Calculated properties

crystal  space group  system  theory  remark  result
orthorhombic TiNb₂Ge₆ (001) surface  C222, no. 21  film 13.5 angstroms in thickness  r²SCAN  -  electronic density of states near the Fermi level (within about 0.2 eV) 0.659 states/eV per atom
hexagonal SrPdAu₄  P6̄m2, no. 187  Va(Au)[0] (6-fold site), 36 atoms per supercell, pure elements as reference  PET-OMat-S (machine-learned potential)  -  defect formation enthalpy ΔH_f 0.67 eV
tetragonal Ti₄MoIr₅ (101) surface  P4/mmm, no. 123  film 8.5 angstroms in thickness  PBEsol  -  surface energy γ 2.87 J m-2
Fe2PtNi  R-3m  (11-20) surface, 3.9 Å film  PBEsol  -  net magnetic moment μ 1.75 μB per atom
hexagonal ZrZn₃  P6₃/mmc, no. 194  -  PET-OMat-S (machine-learned potential)  -  average volume per atom 16.5 Å³/atom
orthorhombic ordered Cd₀.₂Hg₀.₂Zn₀.₆Se  Imm2, no. 44  -  PBEsol  -  unit-cell edge length a 4.098 Å; cell length b 4.099 Å; c 29.36 Å; mass density 6.088 g/cm^3; nearest-neighbor distance averaged over all atoms 2.487 Å; shortest interatomic distance 2.449 Å
monoclinic TeSePtS₆  Cm, no. 8  -  r²SCAN+D3(BJ)  doubtful: the cell and its end members may not have kept one structure  alloy formation enthalpy from the C2/m parent compounds Te₂PtS₆ and Se₂PtS₆ 13.07 meV/atom
Nb2Pt2Ag5Pd3  Cm  -  r²SCAN+rVV10+SOC  -  electronic density of states near the Fermi level (within about 0.4 eV) 0.566 states/eV per atom